Simulation summary

We ran r²SCAN on ZrAlGe2 [P4/mmm] and found that its crystallographic density Dx is 6.21 g/cm3, its energy relative to competing phases is 237 meV per atom, its atomization energy per atom is 4.51 eV atom⁻¹ and its DOS(EF) is 0.45 per eV per atom.
When (SF3)(BF4) [P213] is calculated with rev-vdW-DF2, the crystallographic density Dx is 1.69 g/cm3.
We ran r2SCAN with independent particles and HSE06's gap, where absorption reaches 1 per μm on Si3F10 [Pm] (gap: HSE06, wavelength: 589, thickness: 500) and found that its photon energy at α = 1 × 10⁴ cm⁻¹ is 3.13 eV.
We ran r²SCAN on the (001) WP surface [I41md] and found that its surface energy γ is 2.1 J/m2.
When Nb4CoSi [P4/mcc] is calculated with r²SCAN, the magnetic moment per atom is 0.0 Bohr magnetons per atom.
When LiPd2 [R-3m] (spin-orbit: if heavy) is calculated with r²SCAN, the minimum over directions of the phonon-limited resistivity ρ at room temperature (r2SCAN, with SOC correction if any) is 4.08 μΩ·cm, the maximum-to-minimum directional resistivity ratio from r2SCAN with any spin-orbit coupling correction is 3.45, the phonon-limited resistivity at 77 K from the Ziman formula (r2SCAN, including any spin-orbit correction) is 0.88 μΩ·cm, the temperature coefficient of the phonon-limited resistivity at room temperature (r2SCAN, with any spin-orbit correction) is 0.362 % per K, the electron Drude lifetime τD at room temperature from r2SCAN, with spin–orbit correction if any is 22.1 fs and the ωp (r2SCAN + SOC correction, if any) is 6.43 eV.
When Hf6CO [P-31c] is calculated with r²SCAN, the crystallographic density Dx is 12.94 g/cm3, the energy relative to competing phases is 43 meV per atom, the atomization energy per atom is 7.13 eV atom⁻¹ and the DOS(EF) is 0.23 per eV per atom.
We ran rev-vdW-DF2 on Zr3As2Se2 [R-3m] and found that its magnetic moment per atom is 0.0 Bohr magnetons per atom.
When CdZnSe2 [P-4m2] (temperature: 300) is calculated with HSE, the component of the lattice thermal conductivity tensor along c at room temperature (DFT-HSE06, BTE) is 7.60 W m⁻¹ K⁻¹.
When ScMg3N [P4/nmm] is calculated with a learned potential, on a structure that the potential relaxed and DFT didn't, the mean atomic volume of the structure optimised with a machine-learned potential and not with DFT is 17.94 A^3/atom, the ΔEf with both energy and relaxation from an ML potential instead of DFT is -0.794 eV atom⁻¹ and the MLIP energy above competing phases (MLIP-relaxed structure, no DFT relaxation) is 56 meV per atom.
When La2NiZnP4 [I-42d] is calculated with r²SCAN, the enthalpy of formation is -1.0 eV atom⁻¹.
We ran r2SCAN with the gap of HSE06, with independent particles on PbBi4Ta2O11Te [P2/c] and found that its thin-film extinction coefficient (k) at λ = 248 nm is 1.55 and its film refractive index at 248 nm is 2.83.
When the (100) Li3SnGe2 surface [Cmmm] is calculated with r2SCAN+rVV10, the work function Φ is 4.0 eV.
When the (110) ordered GeSe0.5S0.5 surface [Pmc21] is calculated with r2SCAN+rVV10, the surface energy γ is 0.4 J/m2.
We ran r²SCAN on L12 TaIr3 [Pm-3m] and found that its magnetic moment per atom is 0.0 Bohr magnetons per atom.
When Na2SnS3 [C2/m] is calculated with HSE, the calculated band-gap energy is 2.6 eV.
When ordered OsTe0.75Se1.25 [R3] is calculated with r2SCAN+rVV10, the compression modulus is 161 GPa.
When CuAsSe [Pnma] is calculated with r²SCAN, the modulus of rigidity is 27 GPa and the modulus of elasticity is 71 GPa.
When Ag3Sc7O12 [P-31m] is calculated with r2SCAN+rVV10, the compression modulus is 130 GPa.
When the (114) Ca2BeH2F4 surface [I-42m] is calculated with r2SCAN+rVV10 (remark: perhaps lowered by a distortion), the surface energy γ is 0.5 J/m2.
We ran r2SCAN, of the electrons alone, at long wavelengths on Th3Ni3Sb4 [I-43d] and found that its birefringence magnitude is 0.000 and its refraction index is 4.845.
When the (0001) ScMg3Al4B16 surface [P6/mmm] is calculated with r²SCAN, the work function Φ is 3.0 eV.
We ran r2SCAN, of the electrons alone, at long wavelengths on Tl3InSb2Te2Se4 [P2/m] and found that its birefringence magnitude is 0.375 and its refraction index is 3.940.
When ScCoB2 [Pnma] is calculated with r²SCAN, the crystallographic density Dx is 5.20 g/cm3, the energy relative to competing phases is 28 meV per atom, the atomization energy per atom is 5.95 eV atom⁻¹ and the DOS(EF) is 0.21 per eV per atom.